{"compound": "ScGe2(010) [Cmcm]/GeTe(11-20) [R3m] interface", "method": "r²SCAN+rVV10 with HSE06 band edges", "remark": "this method failed a lab check: a barrier's change between two metals on one substrate", "electron barrier [eV]": 0.476}